3-hexyne adsorbed on dried amorphous SiO2, with strained, exposed Si and 1.4 free OH per nm², coverage 0.69 per nm², reacted: 1 of its C on 1 Si, 1 of its C on 1 O, inserted into a surface bond, and in the surface 1 Si-O bond opened; RPBE-D3//r²SCAN+rVV10 (remark: the same calculation in r2SCAN+rVV10 missed its lab check; one small patch, and a learned potential made the glass; the surface is metastable, as it has a lower form; other products may be lower); reactive adsorption energy from the gas (negative if exothermic) -1.85 eV
SO2 on the Si(100)-(2×1):H surface, one H on every dimer atom, coverage 0.85 per nm², reacted: 1 of its O on 1 Si, its S on 1 Si, inserted into a surface bond, and in the surface 1 Si-Si bond opened; HSE06-D3//r²SCAN+rVV10 (remark: not checked against measurements; other products may be lower); reactive adsorption energy from the gas (negative if exothermic) -0.93 eV